First-principles data

crystal & symmetry & system & theory & remark & result \\
\hline
zirconium tungsten telluride (ZrWTe8) & No. 89 & - & PBE & doubtful: it includes the strain energy of another functional's geometry & heat of formation -0.2 eV/atom \\
tin lead silicide (Sn2PbSi) & No. 160 & with the lattice vectors of Sn2GeSi & LDA & - & calculated bandgap 0.0 eV \\
calcium copper germanide (Ca2CuGe) & No. 38 & - & PBEsol & - & density ρ 3.749 g cm⁻³; mean nearest-neighbor separation 2.679 Å; cell parameter a 4.290 Å; b 4.460 Å; cell length c 10.02 Å; Cu-site bond length averaged over the 9 nearest neighbours 2.964 Å \\
yttrium scandium gallium nitride (YScGaN3) & No. 156 & +1.5% biaxial strain parallel to (0001) & PBE & - & cell volume per atom 12 Å^3/atom \\